First-principles data

Crystal  Symmetry  System  Functional  Result
Ga₂AlAsTe₃  #8  at 300 K  r²SCAN+rVV10  50% quantile of the κL-weighted phonon frequency distribution 45 cm-1; 90% quantile of the κL-weighted phonon frequency distribution 90 cm-1
Sr₂Zn₂O₂SeS  #156  electrons as charge carriers  HSE06+SOC  thermopower at 300 K for a doping level of 1e+18 cm⁻³ -328 uV/K; thermopower at 300 K for a doping level of 1e+19 cm⁻³ -148 uV/K; thermopower at 300 K for a doping level of 1e+20 cm⁻³ -44 uV/K